formula	space group	system	method	remark	result
zinc- and hafnium-codoped wurtzite AlN, with 8.33% and 8.33% of cation sites occupied, respectively	-	(0001) growth plane, -2% biaxial strain, disorder represented by a single quasi-random Al$_{40}$Zn$_4$Hf$_4$N$_{48}$ supercell	HSE06 on r2SCAN+rVV10 geometries	this method missed its lab check	calculated bandgap energy (counting any defect levels) 3.8 eV
amorphous In-Ga-Zn-O (In:Ga:Zn = 1:4:1)	-	Ga atom (bonded to 5 O; 3.58 Å from the defect) at an O vacancy (charge +2; the missing O was bonded to 1 In and 2 Ga; nearest metals Ga at 2.4 Å, In at 2.5 Å, Ga at 2.9 Å, Ga at 2.9 Å and Ga at 3.3 Å)	LAK on r2SCAN geometries	such values missed their lab check; a learned potential made the glass	⁷¹Ga quadrupolar coupling constant C_Q -23.5 MHz
AlN	-	substitutional Ru on the Al site (Ru$_{Al}$)	HSE06	less sure for a partly filled d or f shell; the host's gap may be too narrow	(2-/1-) charge transition level above the VBM 4.33 eV; (2-/1-) charge transition level below the CBM 1.26 eV
C$_6$H$_6$* → c-[CCHCHCHCHCH]* + H* step on the Ru(0001) slab	-	-	rev-vdW-DF2	not checked against measurements	energy of reaction with all species adsorbed separately 0.28 eV
a-InGaZnO$_4$ (low density, 4.75 g/cc)	-	O atom (bonded to 2 In and 1 Ga at 1.86 to 2.16 Å), undefected host, quenched structure no. 8	LAK on r2SCAN geometries	such values missed their lab check; a learned potential made the glass	electric quadrupole coupling constant C_Q of the O-17 nucleus 4.28 MHz
C	Fd$\bar{3}$m	B–Mg complex (B$_{C}$–Mg$_{C}$), energetically preferred configuration in each charge state	HSE06	-	(0/-1) charge transition level above the VBM at -1.5% hydrostatic volume change 2.152 eV; (0/-1) charge transition level above the VBM at +1.5% hydrostatic volume change 2.114 eV; ε(0/-1) − E$_{VBM}$ at -2% (001) biaxial strain, lowest-energy orientation 2.143 eV; ε(0/-1) − E$_{VBM}$ at +2% (001) biaxial strain, lowest-energy orientation 1.921 eV; (0/-1) charge transition level above the VBM at -1% strain under uniaxial stress along [110], most favorable defect orientation 2.067 eV; (0/-1) charge transition level above the VBM at +1% strain under uniaxial stress along [110], most favorable defect orientation 2.082 eV
an intermediate of the gas-phase ligand exchange TaI5 + AlH3 → TaHI4 + AlH2I	-	singlet, with both the old and the new bonds	ωB97X-D3(BJ)	-	entropy with respect to the infinitely separated reactants (298 K, 1 bar) -150.0 J/(mol K); Ta–Al distance for the extra bond between the two reactants 3.13 angstrom; Ta–Al Mayer BO (additional inter-reactant bond) 0.23; total Hirshfeld charge of the reactant 1 fragment 0.12 e
Pt	Fm-3m	in shear on (001) along [100], other stresses relaxed	r2SCAN	a lower, probably false magnetic state was set aside	change in volume when sheared to 5.2% strain 0.2 %; change in volume when sheared to 7% strain 0.3 %; change in volume when sheared to 10.5% strain 0.6 %